DFT results

bare TiN(100), reaction Ru(EtCp)(NC4H4) → C11H12NRu* + H* (by C-H scission, on the surface's metal atoms; Ru(EtCp)(NC4H4) = (ethylcyclopentadienyl)(pyrrolyl)ruthenium) at a full inhibitor layer of bis(dimethylamino)dimethylsilane (bound by SiMe2(NMe2)2 → SiC4H12N* + C2H6N*; 1.1 per nm²), less one molecule per cell,, 1.78 nm² cell | r²SCAN+rVV10 (remark: not checked against measurements; its electronic state is in doubt) | ΔE_rxn (separated reactants → adsorbed products) -2.53 eV
a-HfO₂ with a surface OH coverage of 6.7 per nm², reaction [C7H7N]H* + Hf(NMe2)4 → [C7H7N]Hf(NMe2)3* + HNMe2 (Hf(NMe2)4 = tetrakis(dimethylamido)hafnium) at a full inhibitor layer of p-toluidine (bound by toluidine + OH* → C7H8N* + H2O; 4.2 per nm²), surface cell area 1.19 nm², p = 10 Pa | transition-state theory on r²SCAN+rVV10 (remark: not checked against measurements; from a constrained structure, not a true saddle; one patch of a glass that a learned potential made; with estimated vibrations) | log10 of the pre-exponential factor for the reaction from the adsorbed state in s⁻¹ at 250 °C 7.5 | log10 k_fwd (k_fwd in s⁻¹, adsorbed reactant) at 250 °C -36.8
bare W(110) surface, trimethylaluminium adsorbed on a full inhibitor layer of butanethiol (bound by BuSH → C4H9S* + ½ H2; 6.1 per nm²), less one molecule per cell,, in-plane cell area 1.48 nm² | r²SCAN+rVV10 (remark: not checked against measurements; the reference layer relaxed to a lower form) | molecular ΔE_ads (negative for binding) -0.43 eV
a-SiO₂ with a surface OH coverage of 4.1 per nm², reaction O-H* + MoO2Cl2 → O-MoO2Cl* + HCl at a full inhibitor layer of octylphosphonic acid (bound by OctPO3H2 + OH* → PC8H18O3* + H2O; 4.1 per nm²), less one molecule per cell,, in-plane cell area 1.45 nm² | optB88-vdW//r²SCAN+rVV10 (remark: not checked against measurements; one patch of a glass that a learned potential made; the reference layer relaxed to a lower form; the slab has a lower form) | ΔE_rxn (separated reactants → adsorbed products) -0.43 eV
bare Cu(111) surface, reaction Ru(dmpd)2 → C14H21Ru* + H* (by C-H scission; Ru(dmpd)2 = bis(2,4-dimethylpentadienyl)ruthenium), surface cell area 1.48 nm², p = 10 Pa | transition-state theory on r²SCAN+rVV10 (remark: this method missed its lab check on sticking probabilities; assumes that the H is carried off) | log10 of the net rate per site in s⁻¹ at 150 °C, for this reaction in the absence of competing ones 0.2 | log10 of the net rate per site in s⁻¹ at 250 °C, for this reaction in the absence of competing ones 0.3 | log10 of the net rate per site in s⁻¹ at 350 °C, for this reaction in the absence of competing ones 0.2 | log10 of the net rate per site in s⁻¹ at 450 °C, for this reaction in the absence of competing ones 0.1
amorphous MoO₃ with 4.1 × 10¹⁴ OH/cm² (model of Mo native oxide), (1-ethyl-1,4-cyclohexadiene)(ethylbenzene)ruthenium adsorbed, in-plane cell area 1.46 nm² | rev-vdW-DF2//r²SCAN+rVV10 (remark: not checked against measurements; one patch of a glass that a learned potential made) | molecular ΔE_ads (negative for binding) -1.85 eV
bare Ru(0001) surface, reaction C7H18NSi* + H2 → SiMe3(NEt2) + H* at a full inhibitor layer of (diethylamino)trimethylsilane (bound by SiMe3(NEt2) → SiC7H18N* + ½ H2; 1.9 per nm²), surface cell area 1.57 nm², p = 10 Pa | transition-state theory on r²SCAN+rVV10 (remark: this method missed its lab check on layers' densities and losses; other bonds change too) | Arrhenius activation energy for product desorption into the gas phase at 250 °C 0.89 eV | log10(ν_des / s⁻¹) of the gaseous product at 250 °C 19.3 | log10 of the first-order rate constant for desorption of the gaseous product in s⁻¹ at 250 °C 10.7
Mo(110)-(2×1)-O (0.5 ML, threefold hollow sites), HfCl4 adsorbed on a full inhibitor layer of butanethiol (bound by BuSH → C4H9S* + ½ H2; 5.0 per nm²), less one molecule per cell,, surface cell area 1.82 nm², p = 10 Pa | transition-state theory on r²SCAN+rVV10 (remark: not checked against measurements; the reference layer relaxed to a lower form; with estimated vibrations) | log10 of the equilibrium site occupancy (fraction of sites) by the intact molecule at 250 °C, neglecting reactions -9.2
(0001)-oriented β-Si₃N₄ surface exposing 6.0 Si-H sites/nm² and 6.0 NH sites/nm², reaction Si-H* + MoCl5 → Si-MoCl4* + HCl, in-plane cell area 1.50 nm² | rev-vdW-DF2//r²SCAN+rVV10 (remark: not checked against measurements) | overall energy change of reaction from isolated reactants to isolated products 0.35 eV
bare a-Al₂O₃, HfCl4 adsorbed on a full inhibitor layer of aniline (bound by aniline → C6H6N* + H*; 2.7 per nm²), surface cell area 1.11 nm², p = 10 Pa | transition-state theory on optB88-vdW//r²SCAN+rVV10 (remark: not checked against measurements; one patch of a glass that a learned potential made; with estimated vibrations) | log10 of the equilibrium site occupancy (fraction of sites) by the intact molecule at 250 °C, neglecting reactions -2.0